DFT results

DFT (PBEsol) gives Sc3InN4 (C2/m) (-1% biaxial strain in the (001) plane) a unit cell dimension a of 20.74 angstrom, a lattice constant b of 3.168 angstrom, a c of 5.569 angstrom, a density ρ of 5.575 g/cm^3, a ⟨d_NN⟩ of 2.219 angstrom and a shortest Sc–neighbor distance in the first coordination shell of 2.186 angstrom.